Calculated properties

1. CoNiCu (P3m1, No. 156): GGA-PBE density of electronic states g(E) within roughly 0.2 eV on either side of the Fermi level 1.037 states/eV per atom, mean Fermi speed 3.126 10⁵ m/s, degree of spin polarisation around E_F -67.66 %, maximum atom-resolved spin moment 1.692 μB
2. B2 AuCd (Pm-3m): BLYP density of electronic states g(E) within roughly 0.2 eV on either side of the Fermi level 0.292 states/eV per atom, mean Fermi speed 14.48 10⁵ m/s
3. rutile niobium dioxide: r2SCAN meta-GGA density of electronic states g(E) within roughly 0.2 eV on either side of the Fermi level 0.484 states/eV per atom
4. tin (P63/mmc, No. 194): GGA-PBEsol density of electronic states g(E) within roughly 0.2 eV on either side of the Fermi level 0.050 states/eV per atom
5. NiAs-type molybdenum mononitride: GGA-PBE density of electronic states g(E) within roughly 0.2 eV on either side of the Fermi level 0.474 states/eV per atom, mean Fermi speed 6.973 10⁵ m/s
6. L12 TiPt3 (Pm-3m): GGA-PBEsol (remark: doubtful) density of electronic states g(E) within roughly 0.2 eV on either side of the Fermi level 0.372 states/eV per atom, mean Fermi speed 2.679 10⁵ m/s
7. ordered Si0.5Sn0.5 (Cm, No. 8), +1.5% [010] uniaxial strain: PBE+SOC density of electronic states g(E) within roughly 0.2 eV on either side of the Fermi level 0.066 states/eV per atom
8. MnP-type platinum silicide, at 12 GPa: rev-vdW-DF2 density of electronic states g(E) within roughly 0.2 eV on either side of the Fermi level 0.227 states/eV per atom
9. alpha-cobalt (P63/mmc, No. 194), +3.6% equibiaxial strain in (0001): GGA-PBEsol density of electronic states g(E) within roughly 0.2 eV on either side of the Fermi level 0.882 states/eV per atom, degree of spin polarisation around E_F -62.81 %, maximum atom-resolved spin moment 1.618 μB, strain energy 37.91 meV atom⁻¹, average in-plane stress (tensile positive) 15.30 GPa [experimental value: unstrained Co (P63/mmc): ordered moment 1.72 μB (for Co, 0 K, neutron diffraction)]
10. rock-salt HfN (Fm-3m), +2.4% biaxial strain in the (001) plane, other dimensions held: TPSS density of electronic states g(E) within roughly 0.2 eV on either side of the Fermi level 0.312 states/eV per atom, mean Fermi speed 10.55 10⁵ m/s
11. silver copper sulfide (P4/nmm, No. 129), at 12 GPa: LAK (remark: doubtful) density of electronic states g(E) within roughly 0.2 eV on either side of the Fermi level 0.021 states/eV per atom
12. ZrMoCo6 (Pmm2): GGA-PBEsol density of electronic states g(E) within roughly 0.2 eV on either side of the Fermi level 1.185 states/eV per atom, degree of spin polarisation around E_F -35.35 %, maximum atom-resolved spin moment 0.736 μB
13. GeSn2 (P-3m1, No. 164): r2SCAN meta-GGA density of electronic states g(E) within roughly 0.2 eV on either side of the Fermi level 0.079 states/eV per atom
14. ScNbPS2 (R3m, No. 160): optB88-vdW density of electronic states g(E) within roughly 0.2 eV on either side of the Fermi level 0.489 states/eV per atom
15. CoPt3Cu2 (P3m1, No. 156), -1.5% equibiaxial strain in (11-20): GGA-PBEsol density of electronic states g(E) within roughly 0.2 eV on either side of the Fermi level 0.740 states/eV per atom, degree of spin polarisation around E_F -39.68 %, maximum atom-resolved spin moment 1.813 μB, strain energy 8.089 meV atom⁻¹, average in-plane stress (tensile positive) -6.322 GPa
16. Co2IrPd2Si5 (P4mm, No. 99), at 3 GPa: AM05 density of electronic states g(E) within roughly 0.2 eV on either side of the Fermi level 0.575 states/eV per atom
17. Co5Cu (P-3m1, No. 164), (0001)-plane biaxial strain: +1.6%, cell clamped out of plane: GGA-PBE density of electronic states g(E) within roughly 0.2 eV on either side of the Fermi level 1.086 states/eV per atom, degree of spin polarisation around E_F -70.66 %, maximum atom-resolved spin moment 1.690 μB, average in-plane stress (tensile positive) 6.958 GPa
18. La2NiSiO6 (P4/mmm, No. 123), at 9 GPa: r2SCAN meta-GGA (remark: not the ground state) density of electronic states g(E) within roughly 0.2 eV on either side of the Fermi level 0.125 states/eV per atom, degree of spin polarisation around E_F -69.51 %, maximum atom-resolved spin moment 1.478 μB
19. In2Te3, sheet, +1% biaxial strain in its plane: PBEsol+D3(BJ) density of electronic states g(E) within roughly 0.2 eV on either side of the Fermi level 0.390 states/eV per atom
20. ε-Cu3Sn (Pmmn), -1.2% biaxial strain in the (001) plane: DFT-LDA density of electronic states g(E) within roughly 0.2 eV on either side of the Fermi level 0.253 states/eV per atom, strain energy 2.283 meV atom⁻¹, average in-plane stress (tensile positive) -2.225 GPa
21. palladium: r2SCAN meta-GGA density of electronic states g(E) within roughly 0.2 eV on either side of the Fermi level 2.073 states/eV per atom, mean Fermi speed 2.919 10⁵ m/s, G_Hill 42.75 GPa, Hill-averaged Young's modulus 119.2 GPa, VRH Poisson's ratio 0.394, aggregate compressional wave velocity V_P 4.554 km/s [experimental value: shear modulus 46.15 GPa (cubic, 298 K), Young's modulus 112 GPa (fcc, 298 K), Poisson's ratio 0.39 (fcc, 298 K, annealed), longitudinal speed of sound 4540 m/s (fcc, 293 K)]
22. Ni3Ag2CuSn2 (Pmm2, No. 25), +2% equibiaxial strain in (001): GGA-PBEsol density of electronic states g(E) within roughly 0.2 eV on either side of the Fermi level 0.493 states/eV per atom, strain energy 1.732 meV atom⁻¹, average in-plane stress (tensile positive) 0.687 GPa
23. NbGeSb (P4/nmm, No. 129), -1.5% [110] uniaxial strain: GGA-PBEsol density of electronic states g(E) within roughly 0.2 eV on either side of the Fermi level 0.249 states/eV per atom, strain energy 3.621 meV atom⁻¹, uniaxial stress σ (positive in tension) -4.246 GPa
24. HfOTe (P-6m2, No. 187), lattice fixed to that of PtOTe: rev-vdW-DF2 (remark: doubtful: a control may not isolate what it is meant to, or may not be quite as described) density of electronic states g(E) within roughly 0.2 eV on either side of the Fermi level 0.045 states/eV per atom
25. Ag3Al (I4/mmm), on the lattice of Hg3Al: GGA-PBE density of electronic states g(E) within roughly 0.2 eV on either side of the Fermi level 0.318 states/eV per atom, mean Fermi speed 8.425 10⁵ m/s
26. La6ZnPbC2 (P4/mmm, No. 123): PBE+D3 density of electronic states g(E) within roughly 0.2 eV on either side of the Fermi level 0.852 states/eV per atom
27. InAlNSb (R3m, No. 160): GGA-PBE density of electronic states g(E) within roughly 0.2 eV on either side of the Fermi level 0.245 states/eV per atom
28. ZrPtSi2 (Pmn21, No. 31), +1.2% equibiaxial strain in (010): GGA-PBE density of electronic states g(E) within roughly 0.2 eV on either side of the Fermi level 0.305 states/eV per atom, strain energy 3.329 meV atom⁻¹, average in-plane stress (tensile positive) 2.681 GPa
29. CsRb (P4/mmm), +3% biaxial strain in the (100) plane: GGA-PBE density of electronic states g(E) within roughly 0.2 eV on either side of the Fermi level 0.999 states/eV per atom, mean Fermi speed 4.656 10⁵ m/s, strain energy 3.169 meV atom⁻¹, average in-plane stress (tensile positive) 0.146 GPa
30. ordered Sr0.5Ca0.5CoO2 (I4/mmm, No. 139): RPBE density of electronic states g(E) within roughly 0.2 eV on either side of the Fermi level 0.706 states/eV per atom, degree of spin polarisation around E_F -73.37 %, maximum atom-resolved spin moment 1.789 μB
31. SnSi3CGe3 (Cm, No. 8), (010)-plane biaxial strain: +1.5%, cell clamped out of plane: GFN1-xTB (tight binding) density of electronic states g(E) within roughly 0.2 eV on either side of the Fermi level 0.118 states/eV per atom, strain energy 5.010 meV atom⁻¹, average in-plane stress (tensile positive) 2.521 GPa
32. ordered Hf0.75Zr0.25N (C2/m, No. 12), -3% [010] uniaxial strain: GGA-PBEsol density of electronic states g(E) within roughly 0.2 eV on either side of the Fermi level 0.287 states/eV per atom, strain energy 12.46 meV atom⁻¹, uniaxial stress σ (positive in tension) -11.45 GPa